{"compound": "Co3Fe4Ni", "space_group": "Pmmm", "system": "point defect V_Fe^{×} (next to 6 Co and 2 Ni), 32-atom cell, from the pure elements", "method": "MACE-MPA-0 (machine-learned potential)", "ΔEf [eV]": 1.70}
{"compound": "In2Au2Sn", "space_group": "P-3m1", "system": "(10-11) surface, 10.1 Å film", "method": "r2SCAN meta-GGA", "E_surf [J/m2]": 0.60}
{"compound": "shandite-type Pd3S2Tl2", "method": "HSE06 hybrid DFT", "bulk modulus B0 [GPa]": 58}
{"compound": "Fe2Gd", "space_group": "Fd-3m", "method": "MS-PBEl", "density of states within about 0.4 eV of the Fermi energy [states/eV per atom]": 0.960, "spin polarisation in the vicinity of the Fermi level [%]": -44.50, "maximum spin magnetic moment on a single atom [μ_B]": 6.663}
{"compound": "Ge2IrRhSr", "space_group": "F222", "method": "DFT (PBEsol)", "mean atomic volume [Å³ per atom]": 18.7}
{"compound": "B4OsPu", "space_group": "Cmmm", "system": "point defect V_Pu^{×}, 24-atom cell, from the pure elements", "method": "r2SCAN meta-GGA", "remark": "not the ground state; doubtful: it includes the strain energy of another functional's geometry", "ΔEf [eV]": 4.63}
{"compound": "rock-salt GaTe", "space_group": "Fm-3m", "system": "Br substituting for Te, 1 in 27", "method": "r2SCAN meta-GGA", "remark": "doubtful", "density of states within about 0.4 eV of the Fermi energy [states/eV per atom]": 0.453}
{"compound": "AgCuHgSnS4", "space_group": "I-4", "method": "r2SCAN meta-GGA", "calculated E_gap (HOMO-LUMO) [eV]": 0.021}
{"compound": "YMn4Si2", "space_group": "Cmmm", "system": "(100) surface, 9.6 Å film", "method": "DFT-LDA", "density of states within about 0.2 eV of the Fermi energy [states/eV per atom]": 0.924}
{"compound": "AlAu2Mn", "space_group": "P63/mmc", "system": "point defect Al_Mn^{×}, 32-atom cell", "method": "WC", "density of states within about 0.4 eV of the Fermi energy [states/eV per atom]": 0.348, "spin polarisation in the vicinity of the Fermi level [%]": -24.60, "total magnetic moment per cell [μ_B]": 30.33, "maximum spin magnetic moment on a single atom [μ_B]": 4.186}
{"compound": "CsMg2NaSb2", "space_group": "P4mm", "system": "point defect V_Sb^{×} (site 2 of 2), 24-atom cell, from the pure elements", "method": "mBEEF", "remark": "doubtful: it includes the strain energy of another functional's geometry", "ΔEf [eV]": 3.10}
{"compound": "Au4LaNi4Y5", "space_group": "P1", "method": "MACE-MPA-0 (machine-learned potential)", "Voigt–Reuss–Hill shear modulus [GPa]": 25.48, "isotropic Young's modulus in the Voigt–Reuss–Hill (VRH) scheme [GPa]": 68.79, "highest Gamma-point phonon wavenumber of the calculated cell [cm^-1]": 217.6, "E_mix (ref. La3Ni2Au2 and Y3Ni2Au2, both C2/m) [meV per atom]": 6.153, "ν (Hill average)": 0.350, "isotropic aggregate VP [km s⁻¹]": 3.570}
{"compound": "ZrCuGa", "space_group": "Imm2", "system": "neutral Cu vacancy, 24-atom cell", "method": "SOGGA", "density of states within about 0.4 eV of the Fermi energy [states/eV per atom]": 0.682}
{"compound": "Ag6SnSr2(10-10)", "space_group": "P-3m1", "system": "10.3 Å film", "method": "r2SCAN meta-GGA", "density of states within about 0.2 eV of the Fermi energy [states/eV per atom]": 0.423}
{"compound": "Cr5Os2S8W", "space_group": "P1", "method": "r2SCAN meta-GGA", "density of states within about 0.4 eV of the Fermi energy [states/eV per atom]": 0.457, "Voigt–Reuss–Hill shear modulus [GPa]": 85.43, "isotropic Young's modulus in the Voigt–Reuss–Hill (VRH) scheme [GPa]": 214.7, "E_mix (ref. W3OsS4 and Cr3OsS4, both P-1) [meV per atom]": 4.332, "ν (Hill average)": 0.257, "isotropic aggregate VP [km s⁻¹]": 5.757}
{"compound": "Ti2NbIn", "space_group": "P4/mmm", "system": "(110) surface, 7.1 Å film", "method": "MS1", "remark": "doubtful: it includes the strain energy of another functional's geometry", "E_surf [J/m2]": 1.85}
{"compound": "PtTa2S6", "space_group": "C2/m", "system": "sheet, 1 layer", "method": "HSE06+D3(BJ)", "calculated bandgap energy [eV]": 0.00}
{"compound": "Y3RhPd2In2Sn", "space_group": "Amm2", "system": "(010) surface, 13.2 Å film", "method": "PET-OMat-S (machine-learned potential)", "E_surf [J/m2]": 1.20}
{"compound": "wurtz-kesterite CoLi2S4Sn", "system": "point defect Ni_Li (site 2 of 2), 1 in 8", "method": "DFT-LDA", "total magnetic moment per cell [μ_B]": 13, "maximum spin magnetic moment on a single atom [μ_B]": 2.231}
{"compound": "RhSbO4", "space_group": "I41md", "system": "(100) surface, 9.8 Å film", "method": "HSE06 hybrid DFT", "remark": "doubtful: it includes the strain energy of another functional's geometry", "E_surf [J/m2]": 1.42}
{"compound": "Au10CaCu2", "space_group": "P-1", "system": "point defect V_Cu^{×}, 26-atom cell", "method": "r2SCAN meta-GGA", "density of states within about 0.4 eV of the Fermi energy [states/eV per atom]": 0.272}
{"compound": "Cu2Hf(10-11)", "space_group": "P6/mmm", "system": "20.1 Å film", "method": "HSE06 hybrid DFT", "calculated bandgap energy [eV]": 0.00}
{"compound": "BaGaZn3(100)", "space_group": "I4mm", "system": "9.0 Å film", "method": "DFT (PBEsol)", "remark": "doubtful", "density of states within about 0.2 eV of the Fermi energy [states/eV per atom]": 0.570}
{"compound": "Pt3Se4Te2", "system": "vanadium on the platinum site (next to 3 Se and 3 Te) in a sheet, 1 in 9", "method": "HSE06 hybrid DFT", "remark": "doubtful", "calculated width of the largest electronic gap close to EF [eV]": 0.794, "calculated E_gap (HOMO-LUMO) [eV]": 0.335}